First-principles data

AgNbS3 (P31)
functional: r2SCAN
volume: 21.8 Å³/atom